Calculated properties

CaPb₄TeSe₄ (I4/m)
functional: PET-OMat-S (machine-learned potential)
volume per atom: 31 Å³ per atom

Hf₃Pt₂NiAl₃ (P6̄2m)
functional: DFT-r2SCAN
volume per atom: 17 Å³ per atom

ordered Mo₀.₅W₂.₅Si (P4̄m2)
functional: MS2
volume per atom: 15 Å³ per atom

Rb₂CdSn (Cmcm)
functional: DFT-PBEsol
volume per atom: 40 Å³ per atom

Ti₅C₃Si₂ (C2/m)
functional: DFT-r2SCAN
volume per atom: 12 Å³ per atom

PtSbSe (Pmn2₁)
functional: DFT-r2SCAN
volume per atom: 23 Å³ per atom

Tl2LiAgIBrCl2 (Pmm2)
functional: MACE-MPA-0 (machine-learned potential)
volume per atom: 32 Å³ per atom

SrInP (P4/nmm)
functional: DFT-r2SCAN
volume per atom: 29 Å³ per atom